Computed values

hexagonal YGaO3 in P63cm, #185 was studied in DFT (r2SCAN), where its r2SCAN phonon thermal conductivity in the a direction at 300 K from Boltzmann transport theory equals 9.55 W/m-K, its component of the lattice thermal conductivity tensor along b at 300 K (DFT-r2SCAN, BTE) equals 9.55 W/m-K, its κL along c at 300 K (r2SCAN-BTE) equals 14.72 W/m-K, its phonon mean free path at 50% cumulative lattice thermal conductivity at 300 K (BTE, r2SCAN) equals 103.7 nm, its Tr(κL)/3 of the isotopically pure material at 300 K (BTE, r2SCAN functional) equals 11.38 W/m-K and its 4-phonon to total scattering rate ratio for heat-carrying modes (phonon BTE, r2SCAN, 300 K) equals 3.4 %. AgBe3AlO5 in P-3m1 was studied in DFT (r2SCAN), where its total magnetic moment per atom equals 0.00 Bohr magnetons per atom. Within DFT (r2SCAN), tellurium(IV) oxide(0 0 1) surface in P-421m, #113 is found to have an IP of 6.31 eV. Within r²SCAN+rVV10, KIn4SnTe6 in P-3m1 is found to have a mean atomic volume of 31.2 Å^3/atom. Ta3W4B2(1 5 0) surface in Cmmm, #65 was studied in DFT (r2SCAN), where its vacuum work function equals 4.60 eV. Within r²SCAN+U, Ni13O20 in P-1, #2 is found to have a formation energy per atom of -0.92 eV atom⁻¹. Within r²SCAN+rVV10, ScAgCd in I4mm is found to have a mass density of 7.51 g cm⁻³, a signed distance to the hull of all other phases (positive above) of 55 meV per atom, an E_coh per atom of 3.14 eV atom⁻¹ and a density of states at the Fermi energy of 0.33 per eV per atom. Within DD-RSH-CAM, LiMgAlF6 in P312, #149 is found to have a calculated smallest vertical gap relative to the band gap Eg, both from DD-RSH-CAM of 0.00 eV. Within r²SCAN, for the best-conducting or the mean polarisation, Na4Li8Sn3P in Pm-3m, #221 is found to have a ħω_p of the lowest plasmon (most conductive polarisation or polarisation average) of 1.95 eV. Within hybrid DFT (HSE06), ZnBe13S15 in P3m1, #156 is found to have a calculated band gap of 1.42 eV. Mg3Al8Si3P14 in Pm was studied in DFT (PBEsol), where its bulk modulus B0 equals 82 GPa. Ga4BiSb3(1 2 0) surface in Pmn21, #31 was studied in DFT (r2SCAN), where its E_surf equals 0.43 J/m^2. Within r²SCAN+rVV10, the (11-6) surface of Rb6PdGe4Cl24 in C2/m (remark: perhaps lowered by a distortion) is found to have an E_surf of 0.16 J/m^2. Within r²SCAN+rVV10, AlGe8As(10-17) surface in R3m, #160 (remark: may be polar) is found to have an E_surf of 1.25 J/m^2. NaBaTiNbO6 in Cm was studied in hybrid DFT (HSE06), where its total magnetic moment per atom equals 0.00 Bohr magnetons per atom. Within anisotropic Eliashberg theory in r²SCAN, Y2PaRh2 in C2/c, #15 is found to have a Tc (anisotropic Eliashberg, r2SCAN) of 3.7 K. Cs3Cu2AuP2 in C2/m, #12 (temperature: 300) was studied in Boltzmann equation in PET-MAD, on a structure that the potential relaxed and DFT didn't, where its mean lattice thermal conductivity κL at 300 K (BTE, machine learning potential) equals 0.51 W/m-K, its highest principal lattice thermal conductivity at 300 K from the Peierls–Boltzmann equation with a machine-learned force field equals 0.56 W/m-K, its Boltzmann-transport lattice thermal conductivity κl along the poorest-conducting direction at 300 K from a machine-learned force field equals 0.47 W/m-K, its lattice thermal conductivity anisotropy ratio κ_max/κ_min at 300 K (BTE, machine-learned potential) equals 1.19, its κL,avg (300 K, isotopically pure, BTE, MLIP) equals 0.51 W/m-K and its average fractional linewidth Γ/ω at T = 300 K from the phonon BTE with an ML potential equals 7.10 %. Within r²SCAN+U, TlCuO in Cccm is found to have a formation energy per atom of -0.63 eV atom⁻¹. MgAl4SiP6 in I212121, #24 was studied in hybrid DFT (HSE06), where its calculated direct gap Eg^dir equals 2.18 eV. Within DFT (r2SCAN), BaSeF in C2/m, #12 (anion: Se) is found to have a hydrolysis reaction energy ΔE for H2Se generation of 0.39 eV per H₂O. HfTa11C6 in P-3m1, #164 was studied in DFT (r2SCAN), where its formation energy per atom equals -0.70 eV atom⁻¹. Within DFT (r2SCAN), pentatitanium trisilicide(10-10) surface in P63/mcm, #193 is found to have an E_surf of 2.44 J/m^2. Within hybrid DFT (HSE06), Rb2Zn5Sb4 in Cmcm, #63 is found to have a calculated direct gap Eg^dir of 0.60 eV, a calculated energy gap including spin-orbit interaction of 0.00 eV, a mass density of 5.47 g cm⁻³ and a signed distance to the hull of all other phases (positive above) of -9 meV per atom. Within HSE06, on the structure from r²SCAN+U, ferrous aluminate in I41/amd, #141 is found to have an electronic contribution to the relative permittivity at the HSE06 level of 3.33. Within r²SCAN, without spin-orbit coupling, over all directions, lithium metathiogermanate in Cmc21, #36 is found to have an electron band mass of 0.84 m_e. SrSe3 in Pca21, #29 was studied in hybrid DFT (HSE06), where its calculated band gap equals 1.41 eV. PbSn2O6 in Pbcn, #60 was studied in DFT (r2SCAN), where its calculated band gap equals 0.90 eV. Within DFT (r2SCAN), HfAl4C4 in P-3m1, #164 is found to have a bulk modulus B0 of 188 GPa. ZnBe2O3 in Cmc21 was studied in hybrid DFT (HSE06), where its calculated band gap equals 5.77 eV. Within DFT (r2SCAN), LuHfAu4 in P4/mmm, #123 is found to have a total magnetic moment per atom of 0.00 Bohr magnetons per atom. FePdP in P4/nmm, #129 was studied in DFT (r2SCAN), where its formation energy per atom equals -0.39 eV atom⁻¹. Within hybrid DFT (HSE06), TlBaLaSc2Se2S4 in P-1 is found to have a 300 K lattice thermal conductivity (LTC) along a from the Peierls–Boltzmann equation using HSE06 of 0.78 W/m-K, a HSE06 phonon thermal conductivity in the b direction at 300 K from Boltzmann transport theory of 0.83 W/m-K, a lattice thermal conductivity along the c axis at 300 K (BTE, HSE06) of 0.71 W/m-K, a κ-weighted median phonon MFP (HSE06, BTE, 300 K) of 21.3 nm, a Tr(κL)/3 of the isotope-pure crystal at 300 K from the phonon Boltzmann equation with HSE06 of 0.79 W/m-K and a relative weight of the four-phonon channel in the scattering of phonons that carry heat, from HSE06-based Boltzmann transport at 300 K of 9.5 %.